SevenNet-l3i5 (machine-learned potential) run on Zn₃Cd₄MgO₈ [Pm] finished: bulk modulus B = 109 GPa
MACE-MPA-0 (machine-learned potential) run on Al₃GaAs₄ [R3m], (11-20) surface plane, 10.0 Å thick finished: surface energy per unit area = 0.6 J/m2